4H-carborundum (P6_3mc, hexagonal), F_i–B_C complex, 4H polytype, charge -1, spin 1/2, on the quasi-cubic site of C, about Cs symmetry, nucleus: Si with 3 C at 1.88 to 1.90 Å and 1 B at 1.91 Å, 1.91 Å from the atom with the most spin; HSE (remark: this charge is never the stable one; the isotropic part lacks core polarization); principal ²⁹Si hyperfine value (smallest in size) -19.8 MHz; principal ²⁹Si hyperfine value (middle in size) -20.5 MHz; principal ²⁹Si hyperfine value (largest in size) -52.1 MHz